Computed values

| Crystal | Space group | Case | Functional | Remark | Result |
|---|---|---|---|---|---|
| the gas-phase ion-pair formation e⁻ + HfCl3(NH3) → HfCl2(NH3)⁺ + Cl⁻ + e⁻ | - | - | r²SCAN-D4//ωB97X-D3(BJ) | not checked against measurements | thermochemical threshold energy at 0 K 7.59 eV |
| a-InGaZnO4 functionalized with OH at 6.9 groups/nm² | - | C atom (in C6H17N2OZr; bonded to 2 H, N and C; one of 2 alike) of the adsorbed product of the step O-Zr(NEtMe)3* + H2O → O-Zr(NEtMe)2(OH)* + HNEtMe (earlier: Zr(NEtMe)4 binds at O-H and loses NEtMe as HNEtMe), surface coverage 0.86 nm⁻² | r²SCAN ΔSCF on r²SCAN+rVV10 geometries | not checked against measurements; one small patch, and a learned potential made the glass; the surface is metastable, as it has a lower form; the product may have lower forms | core-level C 1s binding-energy shift (relative to C bonded to 2 H, N and C in gaseous Zr(NEtMe)4) -0.25 eV; initial-state part of the C 1s shift (relative to C bonded to 2 H, N and C in gaseous Zr(NEtMe)4) 0.47 eV; final-state (screening) part of the C 1s shift (relative to C bonded to 2 H, N and C in gaseous Zr(NEtMe)4) -0.72 eV |
| β-SiC | - | substitutional cobalt impurity at the silicon site, lowest-energy configuration for each charge state | DD-r²SCAN | not checked against measurements | relaxation volume (charge +1, Fermi level at the valence band top) -0.6 Å³; relaxation volume (charge +1, Fermi level at the conduction band bottom) -0.9 Å³; slope of the formation energy with tensile biaxial strain in the (001) plane (charge +1, Fermi level at the valence band top) 12 meV/%; slope of the formation energy with tensile strain under uniaxial stress along [110] (charge +1, Fermi level at the valence band top) 7 meV/% |
| non-crystalline In-Zn oxide of metal composition In:Zn = 1:3 | - | In atom (bonded to 5 O and 1 H; to 5 O without the defect; 1.89 Å from the defect) at an O vacancy holding one H (charge -1; as H on metal; the missing O was bonded to 2 In and 2 Zn; nearest metals Zn at 1.8 Å, In at 2.0 Å, In at 2.3 Å, Zn at 2.4 Å and Zn at 3.3 Å) | HSE06 on r²SCAN geometries | such values missed their lab check, which had only other elements; a learned potential made the glass; it may ionize in a larger cell; metals trap two of the electrons, and in HSE06 such forms are almost never as stable as charge +1 | quadrupole coupling C_Q of ¹¹⁵In 158 MHz |
| Sr substituting for Ba at the 180° domain wall on (100) in tetragonal BaTiO3 | - | biaxially clamped to SrTiO3 along a and b, defect charge state 0, located at (0, 0, 0) of the paraelectric parent cell, periodic wall area 65 Å² per defect | PBEsol on r²SCAN+rVV10 geometries | not checked against measurements | binding energy to the wall (positive if they attract) 0.000 eV; size of its energy difference between the two domains 0.000 eV |
| HF-mediated Si–Ge bond scission in the SiGe model cluster SiH(GeH3)2-GeH3 in water | - | 3 additional explicit H₂O, etchant at 1 mol L⁻¹, alternative pathway (direct, no adduct) rather than the lowest found | ωB97M-V/C-PCM//B3LYP-D4 | this method missed its lab check; ωB97M-V's barriers for Ge and SiGe are far above those from measured etch rates | Gibbs energy barrier at 25 °C (largest rise from the reactants or any minimum reached first) 119.0 kJ/mol |
| ZrRhSn | No. 189 | at the r2SCAN equilibrium geometry | LAK | - | product ρλ of resistivity and mean free path (constant mean free path, along a) 260 ×10⁻¹⁶ Ω m²; product ρλ of resistivity and mean free path (constant mean free path, along c) 12.7 ×10⁻¹⁶ Ω m²; product ρλ of resistivity and mean free path (constant mean free path, from the conductivity's mean over directions) 34.6 ×10⁻¹⁶ Ω m² |
| InAl7N8 | Cm | interstitial B, an ordered alloy, with chemical potentials relative to the elements of -2.55 eV for B | r²SCAN with HSE06 band edges | a lower state may be missing; an unsure finite-size correction; not checked against measurements | formation energy with Fermi level at valence band top (charge +3) -1.21 eV; formation energy with Fermi level at valence band top (charge -3) 21.95 eV; formation energy with Fermi level in mid gap 5.59 eV |